Computed values

Formula, Case, Functional, Remark, Result
"imidazole adsorbed on Ru(0001), with a quarter layer of O in hcp hollows (2×2)", "coverage 0.99 per nm², intact", vdW-DF2, not checked against measurements, "E_slab+ads − E_slab − E_ads,free -1.29 eV"
CpH adsorbed on bare Mo(110), "molecular adsorption, coverage 0.89 nm⁻²", r2SCAN+rVV10, this method missed its lab check, "E_slab+ads − E_slab − E_ads,free -2.81 eV"
EtCOOH adsorbed on bare Co(0001), "molecular adsorption, coverage 1.19 nm⁻²", r2SCAN+rVV10, this method missed its lab check, "E_slab+ads − E_slab − E_ads,free -0.96 eV"
N2 on the Al-terminated (110) surface of Al3Ti, -, rev-vdW-DF2, this method missed its lab check, chemisorption or physisorption energy (negative if bound) -0.74 eV; energy of formation from NH3(g) and H2(g) 0.95 eV
NH2 adsorbed on OH-terminated amorphous HfO2 (6.7 OH nm⁻²), "molecular adsorption, coverage 0.84 nm⁻²", rev-vdW-DF2//r2SCAN+rVV10, "not checked against measurements; one small patch, and a learned potential made the glass; at best metastable, as a reacted form is lower in r2SCAN+rVV10", "E_slab+ads − E_slab − E_ads,free -0.96 eV"
"aniline adsorbed on GaN(0001), with NH2 on three in four of the top Ga atoms and NH3 on the rest", "coverage 0.95 per nm², intact", ωB97M-V//r2SCAN+rVV10, not checked against measurements; the slab has an unscreened polarization field, "E_slab+ads − E_slab − E_ads,free -0.71 eV"
"dicobalt hexacarbonyl tert-butylacetylene adsorbed on dried amorphous SiO2, with strained, exposed Si and 1.4 free OH per nm²", "molecular adsorption, coverage 0.69 nm⁻²", rev-vdW-DF2//r2SCAN+rVV10, "the same calculation in r2SCAN+rVV10 missed its lab check; one small patch, and a learned potential made the glass; the surface is metastable, as it has a lower form", "E_slab+ads − E_slab − E_ads,free -0.68 eV"
"TaCl5 on clean NiSi(010) (Pnma setting, b the shortest axis)", "molecular adsorption, coverage 0.89 nm⁻²", vdW-DF2, "not checked against measurements; the thin slab distorts; the surface is metastable, as it has a lower form; at best metastable, as a reacted form is lower in r2SCAN+rVV10", "E_slab+ads − E_slab − E_ads,free -0.70 eV"